monoclinic As₂Se₃ (C2/m, #12), carbon atom occupying an arsenic lattice site, 4i lattice site, nearest-neighbour shell of 3 Se atoms, mean separation 2.47 Å; r2SCAN+rVV10 with HSE06 band edges (remark: this method missed its lab check); transition level above valence band (+1/-1): 0.74 eV; transition level below conduction band (+1/-1): 0.32 eV
initially bare amorphous InGaZnO4, after replacing 0.9 O per nm² by 2 F each, removal of one surface atom as ZnF2(g), 1.16 nm² cell; r2SCAN+rVV10 (remark: not checked against measurements; an upper bound; one patch of a glass that a learned potential made); removal energy (at the easiest site found, with any ligands taken from the surface): 5.08 eV
gaseous SiCl(NH2)2, name: diamidochlorosilicon; B2GP-PLYP-D3(BJ)//ωB97X-D3(BJ) (remark: not checked against measurements); vertical ionization energy: 7.77 eV; adiabatic ionization energy: 6.14 eV; vertical electron affinity: 0.60 eV; adiabatic electron affinity: 1.48 eV; anion vertical detachment energy: 2.73 eV
decomposition of adsorbed RuO(acac) to adsorbed Ru(acac) and an adsorbed O atom on Ru(101̄5), acac: acetylacetonate; rev-vdW-DF2 (remark: this method missed its lab check); activation barrier from the adsorbed reactant: 0.66 eV
bare RuAl(110) surface, I atom (in I3Ti; bonded to Ti, and to Al and 2 Ru of the surface) of reacted TiI4 (split into I3Ti (on Al and Ru) and I (on Al and Ru)), adsorbate coverage of 1.00 per nm²; r2SCAN on r2SCAN+rVV10 geometries (remark: other products may be lower); Bader charge of I (ground state): -0.48 e; Bader charge of I (with the core hole, counting its charge): -0.09 e; adsorbate's gain of Bader electrons with the core hole (which overstates the charge transfer): 0.73
NbAs (I41md), free-standing 1.77 nm thick (001) film, 12 atomic layers, unlike faces with the top one Nb-terminated, with 8.3 O atoms/nm² adsorbed in an ordered layer on the top face, 300 K, current along the more conductive in-plane <100> axis, by projection on atomic spheres; DFT-r2SCAN; share of the ballistic conductance (layer 12 from the top, As): 10.7 %
ZrO₂ (polar orthorhombic Pca2₁) doped with Sr on 3.12% of the cation sublattice and charge-balanced by vacancies on 1.56% of O sites, zero pressure, one Zr₃₁SrO₆₃ SQS; r2SCAN+rVV10; mean Bader charge of Sr: 1.59 e; mean Bader charge of Zr: 2.69 e; mean Bader charge of O: -1.35 e
the reaction CoHCl* → CoCl* + H* on Al/Co-terminated CoAl(110); r2SCAN+rVV10//rev-vdW-DF2 (remark: this method puts whole depositions too far uphill; the energy of spin polarization is rev-vdW-DF2's; the program warned about an electronic state; the slab's lower magnetic state isn't used); reaction energy (each species adsorbed separately): -0.37 eV
bare copper(111), reaction HfCp(OMe)3 → Hf(OMe)3* + C5H5* (HfCp(OMe)3 = (cyclopentadienyl)trimethoxohafnium), 0.88 nm² supercell; RPBE//r2SCAN+rVV10 (remark: not checked against measurements); reaction energy (from the separated reactants to the adsorbed products): 1.05 eV
pair of neutral Be and O atoms in vacuum, lowest electronic state found, head-on collision, vs. center-of-mass energy; scalar-relativistic r2SCAN (remark: not checked against measurements); distance of closest approach (at 1000 eV): 0.1799 Å; distance of closest approach (at 3000 eV): 0.0912 Å
amorphous indium gallium zinc oxide with an atomic ratio of In:Ga:Zn = 3:2:1, O atom (bonded to 3 In and 1 Ga at 1.90 to 2.38 Å), quenched, defect-free, sample ID 2; DFT-r2SCAN (remark: such values missed their lab check; a learned potential made the glass); quadrupole coupling C_Q of ¹⁷O: -3.25 MHz; field-gradient asymmetry η: 0.25
amorphous indium-zinc oxide (2:1 In:Zn), O atom (bonded to 3 In and 1 Zn at 1.99 to 2.33 Å), quenched, defect-free, sample ID 1; HSE06 on r2SCAN geometries (remark: such values missed their lab check; a learned potential made the glass); quadrupole coupling C_Q of ¹⁷O: -3.75 MHz
free-standing (110) slab of polar orthorhombic (Pca21) HfO₂ with 8 cation layers, polarization along c, fluorine substituted for oxygen 2:1 on both surfaces, 3 O replaced per surface per 36 Å² cell; one-shot HSE06 on r2SCAN+rVV10 orbitals and geometries (remark: not checked against measurements; it may have no barrier to the lower form; only metastable); surface energy (mean of both faces, relative to the crystal and free HF and H2O at 0 K): -0.88 J/m²; energy relative to the bulk monoclinic (P21/c) phase and free HF and H2O at 0 K: -179.9 meV per cation; energy change from the bare film (per O replaced by 2 F, taking up HF and giving off H2O, negative if favorable): -1.941 eV; change in ionisation energy from the bare film (from the bulk band edge, mean of both faces): 3.72 eV
gaseous MoCl(NH2), name: amidochloromolybdenum; ωB97M-V//ωB97X-D3(BJ); change in the cation's energy on relaxing from the neutral's geometry: -0.36 eV
the aqueous cleavage of the Ga-Sb bond of Ga(OH)2(H2O)-SbH2 (a cluster model of GaSb) by acid hydrolysis with H3O⁺, 3 further explicit waters, etchant at 1 mol/L, hydrolysis; r2SCAN-D4/SMD//B3LYP-D4 (remark: this method missed its lab check; includes the metal's uptake of water; the metal may hold too few waters); Gibbs energy of the reactant complex relative to the separated reactants (25 °C): -19.5 kJ/mol; Gibbs energy of the first transition state relative to the separated reactants (3 H transfers, 25 °C): 68.6 kJ/mol; Gibbs energy of the intermediate relative to the separated reactants (with the bond whole and no new group other than water on the metal, 25 °C): 32.5 kJ/mol; Gibbs energy of the second transition state relative to the separated reactants (Ga-O forms and Ga-Sb breaks, 25 °C): 48.1 kJ/mol; Gibbs energy of the product complex relative to the separated reactants (25 °C): 9.2 kJ/mol
HfZrO4 (P21), Cu on Zr's site, an ordered alloy; r2SCAN with HSE06 band edges (remark: this method missed its lab check on levels); zero phonon line (hole capture at charge -3): 3.74 eV; relaxation energy (hole capture at charge -3): 1.52 eV; mean phonon energy (hole capture at charge -3): 42 meV; lower bound on the Huang Rhys factor (hole capture at charge -3): 36.1; classical barrier to nonradiative capture (hole capture at charge -3): 0.81 eV; emission width at 300 K (hole capture at charge -3): 0.73 eV
gas-phase ligand-exchange reaction RhCl(PF₃)₂ + Al(CH₃)₃ → Rh(CH₃)(PF₃)₂ + Al(CH₃)₂Cl; r2SCAN-D4//ωB97X-D3(BJ) (remark: not checked against measurements); transition-state enthalpy at 298 K (relative to the separated reactants, singlet path, step 1 of 2): -140.8 kJ/mol
hexagonal Ti (P6₃/mmc, #194), vacancy-mediated molybdenum diffusion, on the Ti sublattice, in a pair with one Ti vacancy; DFT-r2SCAN; magnetic moment of Mo (at the transition state): 0.0 μB; relaxation volume (at the transition state): -10.7 Å³; shortest Mo-Ti distance (at the transition state): 2.58 Å
atomic S adsorbed on α-cristobalite SiO2(101) with 4.9 single silanols per nm², coverage 0.61 per nm²; r2SCAN+rVV10 (remark: at best metastable, as a reacted form is lower in r2SCAN+rVV10; a bond of the surface opens); net Bader charge on the adsorbate: -0.15 e; vacuum level shift on adsorption: 0.03 eV; magnitude of the adsorbate's Hirshfeld spin moment: 0.00 μB
bare Ag(111), ordered monolayer of the thiol C6H5F9S (R-SH → RS* + ½ H2, R = 1H,1H,2H,2H-perfluorohexyl); BEEF-vdW on rev-vdW-DF2 geometries (remark: this kind of calculation missed its lab check; without the metal adatoms that real thiolates bind); packing density with the lowest energy per molecule (out of 2.32, 2.78 and 3.47): 3.47 molecules/nm²
an isolated pair of neutral C and As atoms, lowest electronic state found, the interaction energy over the bare nuclei's repulsion; scalar-relativistic r2SCAN (remark: not checked against measurements); screening function (0.125 Å apart): 0.414; screening function (0.15 Å apart): 0.358; screening function (0.2 Å apart): 0.271; screening function (0.25 Å apart): 0.213; screening function (0.3 Å apart): 0.174; screening function (0.35 Å apart): 0.142
SiMe3Cl adsorbed on a free monolayer of h-BN, coverage 0.74 × 10¹⁴ cm⁻², molecular state; rev-vdW-DF2//r2SCAN+rVV10 (remark: not checked against measurements); adsorption energy (negative if bound): -0.34 eV
a free-standing (100) film of 5 cation layers cut from θ (C2/m) Al2O3, indexed on a 11.8 × 2.9 × 5.6 Å cell, bare; r2SCAN+rVV10 (remark: not checked against measurements); mean bond length of O bound to 3 cations (at the face with the lower vacuum level): 1.87 Å; mean Bader charge of O bound to 3 cations (at the face with the lower vacuum level): -1.66 e
t-HfO₂:Mn (P42/nmc) with 6.25% Mn on the cation sublattice and 3.12% charge-compensating V_O on the O sublattice, zero pressure, one Hf₃₀Mn₂O₆₂ SQS; DFT-HSE06 (remark: not checked against measurements; the tetragonal cell is distorted, and is tetragonal only on average); calculated band gap (counting any defect levels): 4.76 eV